DFT results

Calculations on a complex of a C-for-N substitution and a S-for-N substitution in wurtzite aluminum nitride (charge +1, Cs symmetry, local vibrational mode: the only one, in a phonon gap) with PBEsol at r²SCAN's lattice (remark: its lab check passed, but had no case like this) yield a harmonic frequency ω of 587 1/cm. Calculations on CH3 adsorbed on Ru/Si-terminated CsCl-type RuSi(110) precovered with 6.2 CO per nm² (slab cell with a surface area of 0.97 nm²) with RPBE//rev-vdW-DF2 (remark: the same calculation in rev-vdW-DF2 missed its lab check on clean surfaces; the surface itself rearranges) yield an adsorption energy (negative values indicate binding) of -1.40 eV and a coverage-induced change in adsorption energy from the clean surface (positive if weaker) of -0.06 eV.